DFT results

When orthorhombic HfZr2Pt3Ni3Zn3 (space group Imm2) is calculated with r2SCAN (remark: doubtful: the cell and its end members may not have kept one structure), the energy relative to the composition-weighted average of HfPtNiZn and ZrPtNiZn in their F-43m forms is 0.035 meV per atom.